Calculated properties

We ran rev-vdW-DF2 on W2Mo2S7Te in P3m1, No. 156 (+0.8% [11-20] uniaxial strain) and found that its mean electron mass is 0.45 m_e.